Calculated properties

ordered Zr0.5Ti0.5GeSi (space group F222) was studied in WC, where its DOS within ~0.2 eV of EF equals 0.361 states/eV per atom. fcc Cu was studied in DFT-PBEsol, where its DOS within ~0.2 eV of EF equals 0.297 states/eV per atom, its mean Fermi speed equals 10.96 10⁵ m/s, its modulus of rigidity (Hill average) equals 58.55 GPa, its Hill-averaged Young's modulus equals 157.0 GPa, its C11 equals 204.3 GPa and its C12 equals 144.6 GPa. When it is measured, the shear modulus is 44 GPa (approximate value), the Young's modulus is 117 GPa (bulk material), the C11 is 168.4 GPa (cubic, single crystal, 298 K) and the C12 is 121.4 GPa (A1, single crystal, 298 K, adiabatic). intermetallic Ni2In3 (space group P-3m1) was studied in DFT-PBEsol, where its DOS within ~0.2 eV of EF equals 0.339 states/eV per atom, its directionally averaged bare plasma frequency equals 5.183 eV, its basal-plane Drude plasma energy ħω_p equals 5.549 eV, its Drude plasma energy ħω_p along the c axis equals 4.359 eV, its ⟨ρλ⟩ (orientational average) equals 14.06 10⁻¹⁶ Ω m² and its bulk resistivity × MFP, basal plane equals 12.49 10⁻¹⁶ Ω m². Within MS2, A7 Sb (pressure: 6 GPa) (remark: doubtful) is found to have a DOS within ~0.2 eV of EF of 0.317 states/eV per atom. Within DFT-PBE, ordered In0.75Ga0.25P (space group I422) (pressure: 0.5 GPa) is found to have a DOS within ~0.2 eV of EF of 0.572 states/eV per atom. Within BLYP, the lead mercury fluoride PbHgF3 (space group R3c) is found to have a DOS within ~0.2 eV of EF of 0.564 states/eV per atom. Sr2RuNbO6 (space group C2/m) (+1.6% biaxial strain in the (001) plane, other dimensions held) was studied in RPBE, where its DOS within ~0.2 eV of EF equals 0.332 states/eV per atom, its spin polarization ratio near the Fermi energy equals -84.05 % and its largest on-site spin moment equals 0.729 μB. MoCSi (space group I4mm) (under biaxial strain of +1.6% in the (001) plane) was studied in DFT-r2SCAN, where its DOS within ~0.2 eV of EF equals 0.674 states/eV per atom, its mean Fermi speed equals 4.364 10⁵ m/s, its energy difference ΔE with respect to the unstrained lattice equals 6.399 meV atom⁻¹ and its average in-plane stress (σxx + σyy)/2 (tensile > 0) equals 3.329 GPa.